First-principles data

AuPtLa (Imm2, No. 44)
functional: r²SCAN
states at the Fermi level per eV per atom of its element (La 5d): 0.83
states at the Fermi level per eV per atom of its element (La 4f): 0.077
states at the Fermi level per eV per atom of its element (Pt 5d): 0.16
states at the Fermi level per eV per atom of its element (Au 5d): 0.071

BiCd4O10B3 (Cm, No. 8)
functional: r2SCAN shifted to the HSE06 gap
onset of direct absorption at 1 per μm: 4.20 eV
calculated onset above band gap: 0.65 eV
onset of direct absorption at 10 per μm: 4.37 eV
direct absorption at 589 nm: 0.00 per μm
efficiency of an ideal solar cell 0.5 μm thick by direct absorption: 0.0 %

Mg5NiPd2In2 (P4/mbm)
functional: r²SCAN
states at the Fermi level: 0.32 per eV per atom

Ga2InCa2 (Cmmm, No. 65)
functional: r²SCAN
mean Bader basin volume (Ca): 14.9 Å³
mean Bader basin volume (In): 38.7 Å³
mean Bader basin volume (Ga): 26.6 Å³